Calculated properties

| Formula | System | Theory | Remark | Bader charge of Ru (ground state) [e] | Bader charge of Ru (with the core hole, counting its charge) [e] |
|---|---|---|---|---|---|
| pristine RuAl (110) facet | surface Ru atom (bonded to 6 Al and 4 Ru, and to Br of the adsorbate; 0.1 Å above the adsorbate-free surface's top heavy atom; one of 2 alike) beside reacted HBr (split into Br (on Al and Ru) and H (on Ru)), adsorbed at a surface density of 1.00 × 10¹⁴ per cm² | r2SCAN on r2SCAN+rVV10 geometries | other products may be lower | -1.56 | -1.42 |
| Ru(0001) slab with an ordered (2×2) overlayer of O adatoms in threefold hcp positions (¼ monolayer) | surface Ru atom (bonded to 9 Ru, and to O of the adsorbate; 1.2 Å below the adsorbate-free surface's top heavy atom) beside intact adsorbed O3, adsorbed at a surface density of 0.99 × 10¹⁴ per cm² | r2SCAN on r2SCAN+rVV10 geometries | at best metastable, as a reacted form is lower | 0.26 | -0.06 |